First-principles data

| Crystal | Method | Interfacial work of separation [J m-2] | Shortest nearest-neighbour distance across the interface [Å] | Interface dipole potential [eV] |
|---|---|---|---|---|
| LiNbO2(0001)/K2Te(111) interface | r²SCAN+rVV10 | 0.906 | 2.66 | 0.0961 |